First-principles data

| Formula | Space group | System | Theory | Remark | Result |
|---|---|---|---|---|---|
| hydroxyl-covered monoclinic HfO2(-111) with OH densities of 2.3 nm⁻² (terminal) and 2.3 nm⁻² (bridging) | - | I atom (bonded to Hf of the surface) of intact adsorbed SiI4, at a coverage of 0.76/nm² | r2SCAN ΔSCF on r2SCAN+rVV10 geometries | not checked against measurements; partly dissociated, with a bond stretched by over 18%; at best metastable, as a reacted form is lower | I 3d5/2 BE shift (reference: I attached to Si in SiI4 vapor) -2.50 eV; I 3d5/2 binding-energy shift excluding final-state relaxation, relative to I bound to Si in gaseous SiI4 -1.30 eV; final-state relaxation contribution to the I 3d5/2 chemical shift from iodine bonded to silicon in the free SiI4 molecule -1.20 eV |
| C | Fd-3m, no. 227 | point defect N_{C}, net spin moment: 0 μB for charge +1, 1 μB for charge 0 | HSE06 | other motions may carry the capture; the carrier changes its orbital on the way; such barriers missed their lab check, and real ones can be far lower | Marcus barrier for electron capture in charge state +1 0.05 eV; Eb (Marcus), hole capture, q = 0 0.84 eV |
| In-Ga-Zn oxide (amorphous, 10:1:1 metal atomic ratio) | - | O atom (bonded to 4 In at 2.13 to 2.30 Å), melt-quench model no. 5, without defects | HSE06 on r2SCAN geometries | such values missed their lab check; a learned potential made the glass | ¹⁷O quadrupolar coupling constant C_Q -2.38 MHz |
| bixbyite In2O3 | Ia-3, no. 206 | point defect Ni_{In}, In site of S6 symmetry, q = -1, 2 unpaired e⁻, no free-carrier scattering | PBEsol (partly with r2SCAN force constants) + T-matrix and Boltzmann transport | the same calculation in r2SCAN missed its lab check on dopants that give free carriers; the defect's scattering is probably a little low; leaves out scattering by the defect's spin or reorientation | defect concentration for a 10% reduction in lattice thermal conductivity at 300 K 2.9e+20 per cm³ |
| Y2Si2O7 with an amorphous structure | - | one He atom, min.-energy site, 1 cell, d(center–nearest atom) = 2.56 Å in pristine glass, min. contact d(He···O) = 2.60 Å | rev-vdW-DF2 on r2SCAN+rVV10 geometries | not checked against measurements; a learned potential made the glass | E(host + dissolved gas) − E(host) − E(free gas) 0.06 eV |
| wurtzite GaN with Mg on 12.5% of the cation sites and Mo on 4.17% of the cation sites | - | stress-free, one quasi-random Ga40Mg6Mo2N48 cell, uniform polarization reversal through the layered hexagonal structure | PBEsol | not checked against measurements | polarization switching barrier 312.6 meV per formula unit; total energy change on polarization reversal with the dopant configuration frozen 5.9 meV per formula unit; spontaneous polarization Ps (half the switched charge along c) 129.6 μC/cm2 |
| bilayer of MoSiGeN4 (N-Ge-N-Mo-N-Si-N from the bottom) on MoSi2N4 with its upper layer shifted 5/6 of the cell's long diagonal from AbBcBbA AbBcBbA stacking | - | sites lettered from the bottom, anions in capitals, strained to a common lattice, AbBcBbA BcCaCcB is at 1/3 | r2SCAN+rVV10 | not checked against measurements | energy referenced to the AbBcBbA BcCaCcB stacking configuration 43.00 meV per unit cell; vertical distance between the nearest atomic planes of adjacent layers 3.198 angstrom; Δφ (electrostatic potential in vacuum, above minus below) 553.4 mV |
| monoclinic Ga2O3 | - | In_{Ga}–Si_{Ga}, charge +1, at a 6-fold site of Ga and a 4-fold site of Ga, C1 symmetry, local vibrational mode: the highest of 4, mainly a stretch of O-Si | r2SCAN | - | fraction of the mode's kinetic energy on one O atom 1.64 Å from the defect Si atom 0.52; proportion of the vibrational mode's kinetic energy localised on the silicon of the defect 0.37; fraction of the mode's kinetic energy on one O atom 1.65 Å from the defect Si atom 0.05 |
| glassy InGaZnO4 | - | In atom (with a share of the trapped electrons; neighbours O at 2.18, 2.48 and 2.50 Å; nearest metal Zn at 3.24 Å; 2.26 Å from the defect) at an O vacancy holding two H (charge 0; as one H on metal and a hydroxyl; the missing O was bonded to 3 In; nearest metals In at 2.0 Å, In at 2.2 Å, In at 2.3 Å, Zn at 3.0 Å and In at 3.2 Å) | HSE06 ΔSCF on r2SCAN geometries | not checked against measurements; a learned potential made the glass; includes a lasting rearrangement of the glass | In 3d chemical shift in binding energy, referenced to the average of all In sites in the defect-free film -0.55 eV |
| α-quartz SiO2 | P3221 | C on Si's site next to Zr on Si's site, charge -1, spin 1/2, about C1 symmetry, nucleus: C with 3 O at 1.31 to 1.38 Å, part of the defect and with the most spin | r2SCAN on HSE06 geometries | a lower, rearranged state exists | Voronoi atomic spin population ρ 0.650 electrons |
| H adatom on Ru(10-15) precovered with 8.9 H atoms per nm² | - | supercell area of 1.69 nm² | r2SCAN+rVV10//rev-vdW-DF2 | the same calculation in rev-vdW-DF2 missed its lab check on clean surfaces | E_f [reference species: H2(g)] -0.56 eV |
| O vacancy near the interface of nitrided SiO2 on 4H-SiC(11-20) | - | within a-SiO2, 3.4 Å beyond interface 1, first shell of 2 Si | HISS | one site in one model; shallow levels aren't counted | energetically favored charge state across the whole 4H-SiC bandgap 0.00 e |
| NH2/H-terminated GaN(10-10) (one NH2 on each top-layer Ga, one H on each top-layer N) | - | O atom (in O2; bonded to O, and to Ga of the surface; accepting an H bond from N) of reacted O3 (split into H2NO (with NH2 from the slab, with no bond to the surface) and O2 (on Ga)), at a coverage of 1.01/nm² | PBEsol ΔSCF on r2SCAN+rVV10 geometries | its lab check passed, but had no case like this; other products may be lower | binding energy Eb of the oxygen 1s level with respect to the vacuum level of the surface without adsorbates (calibrated to one measured line) 536.28 eV |
| reaction AlF* → Al* + F* on Al-terminated D023-ZrAl3(110) | - | - | harmonic transition-state theory on optB88-vdW//rev-vdW-DF2 | the same calculation in rev-vdW-DF2 missed its lab check on barriers | log₁₀ of the forward rate constant kf (s⁻¹) at 200 °C 10.0; log₁₀ of the forward rate constant kf (s⁻¹) at 300 °C 10.4; log₁₀ of the forward rate constant kf (s⁻¹) at 400 °C 10.7; log10 of the backward rate constant in site⁻¹ s⁻¹ at 300 °C and unit coverages 8.4; log10 of the reactive sticking probability at 300 °C 0.0 |
| I adsorbed on clean Si(111)-2×2 (adatom and rest-atom structure), 2.6 atoms/nm² | - | reaction HI(g) → I(surface) + 1/2 H2(g), 1.53 nm² supercell | r2SCAN+rVV10 | this method missed its lab check on metals; a rebuilt layer, which a real surface needn't reach | average ΔE of reaction over the coverage range from zero to the present coverage -2.04 eV |
| aluminum and hydrogen co-doped monoclinic ZrO2 (P21/c) with cation-site and anion-site dopant fractions of 6.25% and 3.12% respectively | - | relaxed lattice parameters and positions (zero stress), one Zr30Al2O62H2 SQS, no configurational averaging | LDA | not checked against measurements | ⟨ε∞⟩ 5.22 |
| monoclinic ZrO2 | P21/c | Nb on Zr's site next to a vacancy of O, charge +2, spin 1/2, on the O site with 3 Zr at a mean 2.09 Å, about C1 symmetry, nucleus: O with 2 Zr at 2.04 to 2.15 Å and 1 Nb at 2.10 Å, 2.1 Å from the atom with the most spin | HSE06 | - | ¹⁷O Fermi contact term 3.43 MHz; anisotropic ¹⁷O hyperfine coupling constant b (A∥ = a + 2b) -3.87 MHz; eQV_zz/h at the ¹⁷O nucleus 2.26 MHz; ηQ 0.89; Voronoi atomic spin population ρ 0.039 electrons |
| oxygen vacancy with incorporated nitrogen near the interface between amorphous Al2O3 and the amorphous InGaZnO4 beneath it | - | 0.6 angstroms inside the Al2O3 (amorphous) from interface 1 | HSE06 | one site in one model; the passivant doesn't stay bonded at the defect; includes a wider rearrangement of the stack; its depth differs with its charge; this method missed its lab check | +4/-1 trap level above the valence band edge of amorphous InGaZnO4 1.94 eV |
| CH2C(CH2)NH2(ads) on NiAl(100) with Al termination | - | - | optB88-vdW//rev-vdW-DF2 | the same calculation in rev-vdW-DF2 missed its lab check | reaction energy to form it from the gases CH4, NH3 and H2 1.29 eV |
| (Ca, Nb)-codoped t-HfO2 (P42/nmc) with dopants on 6.25% and 12.5% of cation sites, respectively | - | relaxed lattice parameters and positions (zero stress), one Hf26Nb4Ca2O64 SQS, no configurational averaging | r2SCAN+rVV10 | not checked against measurements; the tetragonal cell is distorted, and is tetragonal only on average | smallest pseudocubic lattice constant 5.055 angstrom; intermediate-length cell edge in the pseudocubic setting 5.068 angstrom; max(apc, bpc, cpc) 5.268 angstrom |
| (110) surface of copper, initially bare, with 11.2 sulfur atoms added per square nanometer | - | recoil ejection of S from the surface, 6.542 eV S recoil perpendicular to and away from the surface, outermost site, 4 S–Cu surface bonds, cell area 0.72 nm², 0 K, one run | r2SCAN molecular dynamics | - | perpendicular kinetic energy E⊥ of S at 104.25 fs 0.65 eV |
| CN/RuAl(110), Al/Ru-terminated surface | - | supercell area of 1.01 nm² | optB88-vdW//rev-vdW-DF2 | not checked against measurements | adlayer energy of formation normalized per adsorbate, 10.9 adsorbates per nm², reference gases CH4, NH3 and H2 2.47 eV; adlayer energy of formation normalized per adsorbate, 11.8 adsorbates per nm², reference gases CH4, NH3 and H2 2.66 eV |
| the aqueous cleavage of the Al-P bond of Al(OH)2(H2O)-PH2 (a cluster model of AlP) by HCl | - | 3 further explicit waters, etchant at 1 mol/L, its parts already together, a path on which the metal first binds the new group | DLPNO-CCSD(T)/CBS//B3LYP-D4 plus ωB97M-V/SMD solvation | this method missed its lab check; the change with temperature is unreliable; the metal has fewer neighbors than in many solids, so may react far more easily than its film; the metal may hold too few waters; ωB97M-V's barriers on metals are below measured ones | log10(k_Eyring/s⁻¹) per bond at 80 °C with 1 mol/L pre-associated etchant 5.5 |
| ordered inverse spinel O4SnZn2 | P4122, no. 91 | point defect Sc_{Sn}, under the most favourable growth conditions for the dopant, Δμ_Sc = -8.01 eV and Δμ_Sn = -3.41 eV relative to the elemental phases | r2SCAN with HSE06 band edges + a polaron self-interaction correction | not checked against measurements | E_form at the VBM (q = 0) 2.00 eV |